{"compound": "vertical PtSe₂/ZrSeS heterostructure of monolayers", "method": "r2SCAN+rVV10 with HSE06 band edges", "CBM of PtSe₂ relative to ZrSeS [eV]": 0.705}
{"compound": "vertical CH/SiH heterostructure of monolayers", "method": "r2SCAN+rVV10 with HSE06 band edges", "CBM of CH relative to SiH [eV]": 1.61}
{"compound": "vertical CdPSe₃/GeI₂ heterostructure of monolayers", "method": "r2SCAN+rVV10 with HSE06 band edges", "CBM of CdPSe₃ relative to GeI₂ [eV]": -0.269}
{"compound": "vertical PtTe₂/WSeS heterostructure of monolayers", "method": "r2SCAN+rVV10 with HSE06 band edges", "CBM of PtTe₂ relative to WSeS [eV]": 0.0105}